Simulation summary

* tetragonal ZrO2(001) grown on BaSiF6(10-10): r²SCAN+rVV10 work of separation (WoS) 0.459 J m-2, shortest nearest-neighbor distance across the interface 2.21 Å, interfacial dipole 0.680 eV
* P63/mmc LiNbO2(0001) on R-3m LiRhO2(0001): r²SCAN+rVV10 work of separation (WoS) 2.26 J m-2, shortest nearest-neighbor distance across the interface 2.15 Å, interfacial dipole -0.0429 eV
* Fm-3m TaN(100) on Cmcm ScSi(111): r²SCAN+rVV10 work of separation (WoS) 2.45 J m-2, shortest nearest-neighbor distance across the interface 2.17 Å, ΔΦ (TaN relative to ScSi) -1.26 eV
* WN(10-10) grown on ZnIn2Se4(100): r²SCAN+rVV10 (remark: this method failed a lab check: work of separation) work of separation (WoS) 0.226 J m-2
* HoTl(110) grown on monoclinic HfZrO4(10-2) [ferroelectric hafnia (210)]: r²SCAN+rVV10 (remark: this method failed a lab check: work of separation) work of separation (WoS) 2.13 J m-2
* Ti(0001) grown on Tl2O(0001): r²SCAN+rVV10 (remark: this method failed a lab check: work of separation) work of separation (WoS) 1.54 J m-2
* YCuS2(100) grown on hexagonal CdS(11-20): r²SCAN+rVV10 work of separation (WoS) 0.564 J m-2, shortest nearest-neighbor distance across the interface 2.39 Å, interfacial dipole 0.0598 eV
* Cu2SnS3(010) grown on Ca2Nb2O7(110): r²SCAN+rVV10 work of separation (WoS) 0.859 J m-2, shortest nearest-neighbor distance across the interface 2.04 Å, interfacial dipole 0.558 eV
* CdP2(100) grown on CuInS2(103): r²SCAN+rVV10 work of separation (WoS) 0.869 J m-2, shortest nearest-neighbor distance across the interface 2.48 Å, interfacial dipole -1.43 eV
* P4/nmm PrOCl(001) on P4mm BaTiO3(100): r²SCAN+rVV10 work of separation (WoS) 0.664 J m-2, shortest nearest-neighbor distance across the interface 2.63 Å, interfacial dipole -0.861 eV
* SrS(100) grown on SrSe(100): r²SCAN+rVV10 work of separation (WoS) 1.10 J m-2, shortest nearest-neighbor distance across the interface 3.01 Å, interfacial dipole -0.371 eV
* Fm-3m Ir(100) on F-43m CdS(110), fit 4: r²SCAN+rVV10 (remark: this method failed a lab check: work of separation) work of separation (WoS) 2.33 J m-2
* R-3c LaCuO3(10-14) on Fm-3m Al(110): r²SCAN+rVV10 work of separation (WoS) 5.59 J m-2, shortest nearest-neighbor distance across the interface 1.72 Å, ΔΦ (LaCuO3 relative to Al) 1.56 eV
* P-3m1 Sc2C(0001) on Fm-3m Pt(111): r²SCAN+rVV10 work of separation (WoS) 5.23 J m-2, shortest nearest-neighbor distance across the interface 2.55 Å, ΔΦ (Sc2C relative to Pt) -1.44 eV
* Pm-3m ScPt(111) on P63/mmc Ta2AlC(0001): r²SCAN+rVV10 work of separation (WoS) 3.90 J m-2, shortest nearest-neighbor distance across the interface 2.59 Å, ΔΦ (ScPt relative to Ta2AlC) -0.802 eV
* Ru2Si(001) grown on Cu2SiSe3(010): r²SCAN+rVV10 (remark: this method failed a lab check: work of separation) work of separation (WoS) 2.18 J m-2
* Lu2O3(110) grown on cubic HfO2(110): r²SCAN+rVV10 work of separation (WoS) 3.53 J m-2, shortest nearest-neighbor distance across the interface 2.06 Å, interfacial dipole -0.814 eV
* Tl(0001) on Ti-ended Ti2SnC(0001) (211 MAX structure): r²SCAN+rVV10 interfacial cleavage energy 2.35 J m-2, work of adhesion (limited to the metal's work of cohesion) 0.938 J m-2, equilibrium wetting angle θ_eq 0 °, interlayer distance at the interface 2.42 Å
* P6/mmm MgB2(10-11) on Fm-3m Yb(110): r²SCAN+rVV10 work of separation (WoS) 2.18 J m-2, shortest nearest-neighbor distance across the interface 2.53 Å
* I-42d CuAlS2(110) on Pm-3m BaSnO3(110): r²SCAN+rVV10 work of separation (WoS) 1.43 J m-2, shortest nearest-neighbor distance across the interface 1.76 Å, interfacial dipole 1.01 eV
* MoP(0001) grown on monoclinic MoO2(010): r²SCAN+rVV10 work of separation (WoS) 3.55 J m-2, shortest nearest-neighbor distance across the interface 1.95 Å, ΔΦ (MoP relative to MoO2) -1.90 eV
* Fd-3m HfMo2(111) on P4/mmm FePt(101): r²SCAN+rVV10 work of separation (WoS) 4.73 J m-2, shortest nearest-neighbor distance across the interface 2.47 Å, ΔΦ (HfMo2 relative to FePt) -1.17 eV
* Ag(110) grown on Sr2NI(10-14): r²SCAN+rVV10 (remark: this method failed a lab check: work of separation) work of separation (WoS) 1.10 J m-2
* B6O(0001) grown on InSb(111)A: r²SCAN+rVV10 work of separation (WoS) 2.51 J m-2, shortest nearest-neighbor distance across the interface 2.31 Å, interfacial dipole 0.295 eV